DFT results

ZrN [Fm$\bar{3}$m], Ir diffusion by exchange with a vacancy, substituting for Zr, as a complex with a vacant Zr site; r2SCAN; Bader charge of Ir in the lowest-energy configuration: -0.05 e; m_Ir, lowest-energy state: 0 μB; ΔV$_{rel}$ (ground state): 1.5 Å3; minimum Ir-N distance in the ground state: 1.98 Å
B/P co-doped amorphous silica (3 B and 2 P per 14 Si, Si$_{28}$B$_{6}$P$_{4}$O$_{75}$ supercell), reaction Si-O + HBr → Si-Br + H-O of one molecule with one Si-O bond, for cleavage of one 1.62 Å bond selected for a low transition-state energy, where the attacked Si has 4 O neighbors and the departing O has 2 Si neighbors, with an Si–O–Si angle of 137°; PBE0-D3(BJ) on r²SCAN+rVV10 geometries (remark: not checked against measurements; the glass is a bond-switching model); relative energy ΔE of the reactant complex (free gas + empty glass = 0): -0.40 eV
N vacancy near the interface of SiO2 on Si3N4 (model 2), within a-Si$_{3}$N$_{4}$, 6.3 Å beyond interface 2, first shell of 3 Si; HSE06 (remark: one site in one model; shallow levels aren't counted; its rebonding leaves an atom further out short of a bond; the defect moves or rebonds away from this site); stable charge state q at E$_{F}$ = E$_{V}$ (amorphous Si$_{3}$N$_{4}$): 3 e; thermodynamically stable charge state for E$_{F}$ at the a-Si$_{3}$N$_{4}$ CBM: -3 e
a single Ge adatom on Si(100)-(2×1), with one Cl on each dimer atom; PBEsol (remark: the same calculation in r2SCAN+rVV10 missed its lab check on barriers; the adatom is metastable, as it's lower once it enters or rearranges the surface; it may sink or react before it hops); hopping diffusion barrier E$_{hop}$ along the lowest-barrier direction: 1.371 eV